First-principles data

cubic RhZnSn (space group #216), (1 1 0) face, 8.6 Å thick | HSE06 hybrid DFT (remark: doubtful: it includes the strain energy of another functional's geometry) | surface energy: 1.07 J/m2
orthorhombic MgGaNO (space group #29), (1 0 0) face, 14.0 Å thick | DFT (PBEsol) | surface energy: 1.58 J/m2
Heusler TiPd₂Sn (space group #225), (1 1 0) face, 6.8 Å thick | TM (remark: doubtful: it includes the strain energy of another functional's geometry) | surface energy: 1.68 J/m2
monoclinic Au₃Ag₂In₂ (space group #12), (1 0 0) face, 5.9 Å thick | r2SCAN meta-GGA (remark: doubtful: it includes the strain energy of another functional's geometry) | surface energy: 0.68 J/m2
hexagonal MoCo₂ (space group #194), (10-10) face, 8.0 Å thick | DFT (PBEsol) (remark: doubtful) | surface energy: 3.14 J/m2
hexagonal ScTi₃In₃ (space group #176), (0001) face, 4.7 Å thick | r²SCAN+SOC (remark: doubtful: it includes the strain energy of another functional's geometry) | surface energy: 1.24 J/m2
BaNi3 (space group P63/mmc), (10-10) surface, 10.6 Å film | DFT (PBEsol) | surface energy: 1.61 J/m2
orthorhombic Fe₅As (space group #65), (0 1 0) face, 11.8 Å thick | HSE12s (remark: doubtful: it includes the strain energy of another functional's geometry) | surface energy: 2.21 J/m2
orthorhombic La₂AlSi (space group #38), (0 1 0) face, 6.7 Å thick | HSE06 hybrid DFT (remark: doubtful: it includes the strain energy of another functional's geometry) | surface energy: 1.20 J/m2
Ta5Au (space group Cmmm), (100) surface, 5.1 Å film | MS-B86bl (remark: doubtful: it includes the strain energy of another functional's geometry) | surface energy: 2.70 J/m2
rhombohedral Co₂PtNi₂ (space group #166), (10-11) face, 4.4 Å thick | DFT-LDA (remark: doubtful: it includes the strain energy of another functional's geometry) | surface energy: 2.88 J/m2
Rb2NaRuF6 (space group Fm-3m), (110) surface, 12.0 Å film | r²SCAN+D3(BJ) (remark: doubtful: the reference from which the result counts may be unsound) | surface energy: 0.46 J/m2